Calculated properties

r2SCAN-D4//ωB97X-D3(BJ) predicts that the formation of the Hf(OH)⁺/O⁻ ion pair in electron collisions with free HfO(OH) molecules (remark: not checked against measurements) has a thermochemical reaction threshold ΔE(0 K) of 12.64 eV.
r2SCAN-D4//ωB97X-D3(BJ) predicts that the reaction Ni(C2H4)(CO)3(g) + e⁻ → Ni(CO)3(g) + C2H4⁺(g) + 2e⁻ (remark: not checked against measurements) has a thermochemical reaction threshold ΔE(0 K) of 11.06 eV.
B2GP-PLYP-D3(BJ)//ωB97X-D3(BJ) gives electron-attachment-induced CO loss from gas-phase Rh(CO)3(NO) giving Rh(CO)2(NO)⁻ (remark: not checked against measurements; the double hybrid and the other functionals disagree; spin-contaminated) a thermochemical reaction threshold ΔE(0 K) of 0.03 eV.
B2GP-PLYP-D3(BJ)//ωB97X-D3(BJ) predicts that the electron-induced dipolar dissociation of gaseous Ir(PF3)2 into Ir(PF3)⁺ and PF3⁻ (remark: not checked against measurements; includes a large, rough spin-orbit shift) has a thermochemical reaction threshold ΔE(0 K) of 10.42 eV.